First-principles data

formula; system; theory; remark; result
CH2* on Mo(111); -; rev-vdW-DF2; this method missed its lab check; formation energy (against CH4(g) and H2(g)) 0.50 eV
an interstitial N2 molecule in amorphous InGaZnO4; at a site beside a void where it rests at charge 0 as an N2 molecule, with N bonded to no metal, and N bonded to no metal, Fermi level at the conduction band minimum, against N2 gas; HSE06 (relaxed in HSE06); "a learned potential made the glass; not checked against measurements; without dispersion; one site in one model"; formation energy (charge 0) 1.43 eV
adsorbed SiHOC(CH3)(CHC(CH3)(O)) on Ru(0001); -; rev-vdW-DF2; this method missed its lab check; formation energy (against CH4(g), H2O(g), SiH4(g) and H2(g)) 1.96 eV
CN* on Rh(111); -; r2SCAN+rVV10//rev-vdW-DF2; "the same calculation in rev-vdW-DF2 missed its lab check; the slab's lower magnetic state isn't used"; formation energy (against CH4(g), NH3(g) and H2(g)) 2.32 eV